Computed values

crystal & space group & system & method & remark & result \\
\hline
free-standing pentagonal PdS$_{2}$ ML with Co on one Pd site & - & - & HSE06 & a hybrid suits the metal reservoir poorly; not checked against measurements & formation energy when neutral (from hcp Co and fcc Pd) 0.22 eV \\
amorphous In-Ga-Zn oxide (In:Ga:Zn = 2:3:1) & - & Zn atom (neighbours O at 1.96, 2.03, 2.03 and 2.09 Å; nearest metal Zn at 2.71 Å; 3.99 Å from the defect) at an O vacancy (charge +2; the missing O was bonded to 1 In and 2 Ga; nearest metals In at 2.0 Å, Ga at 2.3 Å, Ga at 2.5 Å, Ga at 3.5 Å and Ga at 3.7 Å) & LAK ΔSCF on r2SCAN geometries & not checked against measurements; a learned potential made the glass; includes a lasting rearrangement of the glass; without the cell's charged background, about 0.2 eV higher per unit of positive charge & Zn 2p core-level shift (CLS) from the mean Zn binding energy in the pristine film 0.94 eV \\
InGaZnO$_{4}$ (amorphous, low density, 4.75 g/cm³) & - & O atom (of a hydroxyl; neighbours Ga at 1.94 Å (which has 4 O), Zn at 2.19 Å (4 O), Zn at 2.21 Å (4 O); H at 0.989 Å; 0.99 Å from the defect) at interstitial H (charge +1; as a hydroxyl; nearest metals Ga at 2.4 Å, Ga at 2.6 Å, Zn at 2.7 Å, Zn at 2.9 Å and In at 3.2 Å) & LAK with a full core hole on r2SCAN geometries & such values missed their lab check; a learned potential made the glass & E$_{onset}$(with defect) − E$_{onset}$(without defect) for the same atom's O K-edge absorption 2.25 eV; O K-edge absorption centroid shift relative to the same atom without the defect 0.79 eV \\
SiH$_{3}$CH$_{3}$* → CH$_{3}$* + SiH$_{3}$* over CoSi(100) terminated by Co and Si, CO precoverage 3.4 nm⁻² & - & in-plane cell area 1.17 nm² & optB88-vdW//rev-vdW-DF2 & not checked against measurements & reaction energy for separately adsorbed reactants and products -0.08 eV \\
polar orthorhombic (Pca21) ZrO$_{2}$ with Nb on 6.25% of the cation sites and N on 3.12% of the anion sites & - & unstressed, a single quasi-random Zr$_{30}$Nb$_{2}$O$_{62}$N$_{2}$ supercell, uniform P reversal in which polar and spacer layers trade places & r2SCAN & not checked against measurements & energy difference between the reversed and initial states at fixed dopant positions 3.0 meV per formula unit; switched charge density along c divided by two (P$_{s}$) 51.9 μC/cm² \\
GaN(10-10) with all Ga on-top sites singly occupied by NH$_{2}$ and all N on-top sites by H & - & band of the scissor of NH2 bonded to Ga (one mode per cell) at the reacting site after the step N-H* + SiMe3(NMe2) → N-SiMe3* + HNMe2, in-plane cell area of 1.0 nm² & PBEsol & another conformer than in r2SCAN+rVV10; the product may have lower forms & ν̃_harm 1510 1/cm \\
Y atom inserted into amorphous Ti$_{35}$Al$_{15}$N$_{50}$ & - & geometry-optimized from the largest cavities, site average & r2SCAN & not checked against measurements; a learned potential made the glass; the glass settled further at some sites & insertion energy relative to bulk Y -1.20 eV \\
reaction vtms* → Si(CH3)3* + CH2CH* on Al/Cu-terminated θ-CuAl2(101) & - & vtms: vinyltrimethylsilane, SiC5H12 & harmonic transition-state theory on RPBE//rev-vdW-DF2 & the surface itself rearranges & base-10 logarithm of the per-site reverse rate constant in s⁻¹ at 300 °C and unit coverages -0.1; log10 of the reactive sticking coefficient at 300 °C -19.7 \\
Hf(NMe2)4 adsorbed on Ge(111), with one Cl on each top Ge atom & - & molecular adsorption, coverage 0.80 nm⁻² & RPBE-D3//r2SCAN+rVV10 & not checked against measurements; the gap nearly closes, so it's sensitive to the cell and method & adsorbate binding energy E$_{b}$ (more negative = stronger binding) -0.60 eV \\
(2×2)-O/Ru(0001) (0.25 ML, hcp hollow) & - & C atom (in C6H18N3Ti; bonded to 3 H and N; one of 6 alike) of the adsorbed product of the step Ti(NMe2)4 → Ti(NMe2)3* + NMe2*, surface concentration Γ = 0.99 nm⁻² & r2SCAN ΔSCF on r2SCAN+rVV10 geometries & not checked against measurements; the product may have lower forms & initial-state part of the C 1s shift (relative to C bonded to 3 H and N in gaseous Ti(NMe2)4, a mean over 8 such atoms, after adding the adsorbate-free surface's work function) 1.65 eV \\
pristine anatase TiO$_{2}$(001) & - & etch step CH3Cl(g) → CH3 (on 1 O) + Cl (on 1 Ti), with the surface's Ti-O parted (CH3Cl breaking its C-Cl bond), surface area of 1.28 nm² per cell & transition-state theory on ωB97M-V//r2SCAN+rVV10 & not checked against measurements; the surface is metastable, as it has a lower form & log10 of the rate of passing over the activation barrier in s⁻¹ per available site, gas reactant at 1 Torr, 25 °C -6.0; log10 of the rate of passing over the activation barrier in s⁻¹ per available site, gas reactant at 1 Torr, 250 °C -2.8; log10 of the rate of passing over the activation barrier in s⁻¹ per available site, gas reactant at 1 Torr, 600 °C -0.8; log10 of the surface reaction rate constant in s⁻¹ at 25 °C, from the adsorbed state -4.4; log10 of the surface reaction rate constant in s⁻¹ at 250 °C, from the adsorbed state 2.7; log10 of the surface reaction rate constant in s⁻¹ at 600 °C, from the adsorbed state 6.5 \\
rutile SnO2 & P42/mnm & In on Sn's site next to In on Sn's site, in its lowest form at each charge & HSE06 & the supercell may bias an open shell's anisotropy; not checked against measurements & change in defect formation energy at -1.5% volumetric strain under hydrostatic deformation, charge state -1, Fermi level at the VBM 196 meV; change in defect formation energy at +1.5% volumetric strain under hydrostatic deformation, charge state -1, Fermi level at the VBM -192 meV; ΔE$_{form}$ (-2% biaxial strain, (001) plane, q = -1, E$_{F}$ at VBM) 299 meV; ΔE$_{form}$ (+2% biaxial strain, (001) plane, q = -1, E$_{F}$ at VBM) -269 meV; strain-induced shift in formation energy for the lowest-energy defect orientation, uniaxial stress along [100], -1% strain, q = -1, E$_{F}$ = E$_{VBM}$ 28 meV; strain-induced shift in formation energy for the lowest-energy defect orientation, uniaxial stress along [100], +1% strain, q = -1, E$_{F}$ = E$_{VBM}$ -31 meV \\
gaseous V(SMe)3 & - & name: tris(methanethiolato)vanadium & ωB97M-V//ωB97X-D3(BJ) & not checked against measurements & adiabatic ionization energy (rearranged cation) 7.46 eV \\
HfO$_{2}$/SiO$_{2}$/Si(001) & - & Si atom (bonded to 4 Si at 2.36 to 2.38 Å; 5.6 Å from the defect's centre; 1.7 Å into the Si from the Si/SiO2 interface at the channel's upper face) at interstitial H (charge 0; spin moment 1 μB; 1.4 Å into the amorphous SiO2 from the Si/SiO2 interface at the channel's upper face) in a stack & HSE06 & one small model of the interface & IAO-derived net atomic charge q(Si) in the ground state -0.17 e \\
gaseous GaS & - & name: gallium monosulfide & binary-encounter-Bethe (BEB) theory on G0W0 levels//ωB97X-D3(BJ) & not checked against measurements & k$_{iz}$ (Maxwellian, T$_{e}$ = 2 eV) 5.2e-16 m³/s; k$_{iz}$ (Maxwellian, T$_{e}$ = 3 eV) 3.4e-15 m³/s; k$_{iz}$ (Maxwellian, T$_{e}$ = 5 eV) 1.8e-14 m³/s; k$_{iz}$ (Maxwellian, T$_{e}$ = 10 eV) 7.2e-14 m³/s \\
OH-terminated α-cristobalite SiO$_{2}$(101) with 4.9 single Si-OH groups per nm² & - & band of the umbrella of CH3 bonded to C (mixed with the wag of CH2 bonded to C and N; 3 modes per cell) at the reacting site after the step O-SiMe3* + SiH2(NEt2)2 → O-SiH2(NEt2)* + SiMe3(NEt2) (earlier: SiMe3(NMe2) binds at O-H and loses NMe2 as HNMe2), in-plane cell area of 1.6 nm² & PBEsol & such values missed their lab check in r2SCAN+rVV10; the product may have lower forms & intensity-weighted average harmonic wavenumber 1349 1/cm \\